Calculated properties

orthorhombic LiFeN (100) (space group Pmn21) (4.3-Å-thick slab) was studied in LDA (remark: doubtful), where its magnetic moment equals 0.43 μB/atom.
Within PBEsol+SOC, cubic V6AlSn (space group Pm-3) is found to have a magnetic moment of 0.15 μB/atom.
tetragonal RuCo4Ni2 (space group I4mm) was studied in PBEsol, where its magnetic moment equals 0.98 μB/atom.
MoCo5 (space group P-62m) was studied in r2SCAN (remark: doubtful), where its magnetic moment equals 1.11 μB/atom.
Within HSE06, a (100)-cut slab of Rh6CoPt2 (≈11-Å-thick layer with the outermost Rh substituted by Ru, indices in the ordered crystal's lattice basis) is found to have a magnetic moment of 1.00 μB/atom.
Within PBEsol+SOC, USb (space group Fm-3m) is found to have a magnetic moment of 1.07 μB/atom.
orthorhombic Ti2CrCN2 (space group Immm) was studied in PBEsol, where its magnetic moment equals 0.33 μB/atom.
Within r²SCAN+D3(BJ)-ATM, trigonal BaRuV2O8 (10-10) (space group P-3m1) (4.8-Å-thick slab) is found to have a magnetic moment of 0.17 μB/atom.